Crystal & Symmetry & Functional & Result & measured \\
\hline
RbCl5 & Cm & r2SCAN+rVV10 & ρ_calc 2.41 g/cc; energy relative to the most stable decomposition products 54 meV per atom; cohesive energy (E_coh) 2.11 eV per atom & - \\
sodium hexafluoroyttrate & P-1, #2 & r²SCAN & ρ_calc 3.53 g/cc; energy relative to the most stable decomposition products 31 meV per atom; cohesive energy (E_coh) 4.82 eV per atom & - \\
Pd5AlI2 & I4/mmm & r2SCAN+rVV10 & ρ_calc 8.29 g/cc; energy relative to the most stable decomposition products 9 meV per atom; cohesive energy (E_coh) 4.02 eV per atom; DOS(EF) 0.33 per eV per atom & density 8.405 g/cm³ (single crystal, X-ray density, X-ray diffraction) \\
Pt2Sr & Fd-3m, #227 & r²SCAN & ρ_calc 13.27 g/cc; energy relative to the most stable decomposition products -74 meV per atom; cohesive energy (E_coh) 5.33 eV per atom; DOS(EF) 0.67 per eV per atom & density 13.65 g/cm³ (Cu2Mg type (C15)) \\
Ti2CsSb2H & P4/mmm, #123 & r2SCAN+rVV10 & ρ_calc 5.25 g/cc; energy relative to the most stable decomposition products 25 meV per atom; cohesive energy (E_coh) 3.67 eV per atom; DOS(EF) 0.27 per eV per atom & - \\
Y8Ge5C2 & I-4, #82 & r²SCAN & ρ_calc 5.49 g/cc; energy relative to the most stable decomposition products 55 meV per atom; cohesive energy (E_coh) 5.34 eV per atom; DOS(EF) 0.54 per eV per atom & - \\
ThHoSbO2 & I4mm, #107 & r²SCAN & ρ_calc 9.32 g/cc; energy relative to the most stable decomposition products 14 meV per atom & - \\
Bi2CaTe4 & R-3m, #166 & r2SCAN+rVV10 & ρ_calc 6.67 g/cc; cohesive energy (E_coh) 3.19 eV per atom & - \\
In3Li2 & I41/amd, #141 & r²SCAN & ρ_calc 5.20 g/cc; cohesive energy (E_coh) 2.38 eV per atom; DOS(EF) 0.277 per eV per atom & - \\
BiMgRb & P4/nmm, #129 & r2SCAN+rVV10 & ρ_calc 5.02 g/cc; energy relative to the most stable decomposition products -148 meV per atom; cohesive energy (E_coh) 2.35 eV per atom & - \\
ZnNiSrSi2 & I-4m2, #119 & GGA-PBEsol & ρ_calc 5.26 g/cc; DOS(EF) 0.39 per eV per atom & - \\
BaSnP2Se6 & P21 & r2SCAN+rVV10 & ρ_calc 4.78 g/cc; energy relative to the most stable decomposition products 14 meV per atom; cohesive energy (E_coh) 3.65 eV per atom & - \\
Be3Mg4Si3O13 & P-43n, #218 & r2SCAN+rVV10 & ρ_calc 2.77 g/cc; cohesive energy (E_coh) 6.10 eV per atom & - \\
yttrium oxysulfate & C2/c, #15 & r2SCAN+D4 & ρ_calc 4.83 g/cc; energy relative to the most stable decomposition products -75 meV per atom & - \\
lithium potassium molybdate & Cc, #9 & r²SCAN & ρ_calc 2.95 g/cc; energy relative to the most stable decomposition products -1 meV per atom; cohesive energy (E_coh) 5.08 eV per atom & - \\
CaCs4F6 & R-3m, #166 & r²SCAN & ρ_calc 4.09 g/cc; energy relative to the most stable decomposition products 44 meV per atom; cohesive energy (E_coh) 4.13 eV per atom & - \\
K3OI & Pm-3m, #221 & r2SCAN+rVV10 & ρ_calc 2.99 g/cc; energy relative to the most stable decomposition products -4 meV per atom; cohesive energy (E_coh) 2.85 eV per atom & - \\
BaAsO2I & Ama2, #40 & r2SCAN+rVV10 & ρ_calc 5.33 g/cc; energy relative to the most stable decomposition products 29 meV per atom; cohesive energy (E_coh) 4.50 eV per atom & - \\
Mo3MgSeS3 & P-1, #2 & r²SCAN & ρ_calc 5.39 g/cc; energy relative to the most stable decomposition products -18 meV per atom; cohesive energy (E_coh) 4.70 eV per atom & - \\
thallous selenide & R-3m, #166 & r²SCAN & ρ_calc 7.94 g/cc; cohesive energy (E_coh) 2.67 eV per atom; DOS(EF) 0.032 per eV per atom & Tl2Se (phase not stated): cohesive energy 2.37 eV per atom (heats of formation); Tl2Se (tetragonal, P4/n): density 9.05 g/cm³ \\
Ta10Rh5H4 & P42/mnm & r2SCAN+rVV10 & ρ_calc 15.11 g/cc; energy relative to the most stable decomposition products 82 meV per atom; cohesive energy (E_coh) 6.66 eV per atom; DOS(EF) 0.69 per eV per atom & - \\
AgPrAs2 & Pnma, #62 & r²SCAN & ρ_calc 7.43 g/cc; energy relative to the most stable decomposition products -17 meV per atom; DOS(EF) 0.11 per eV per atom & - \\
Bi2ZnK4 & R-3m, #166 & r2SCAN+rVV10 & ρ_calc 3.47 g/cc; energy relative to the most stable decomposition products 12 meV per atom; cohesive energy (E_coh) 1.95 eV per atom & - \\
Zr4GeP3 & Pm-3m, #221 & r²SCAN & ρ_calc 5.80 g/cc; energy relative to the most stable decomposition products 37 meV per atom; cohesive energy (E_coh) 5.95 eV per atom; DOS(EF) 0.43 per eV per atom & - \\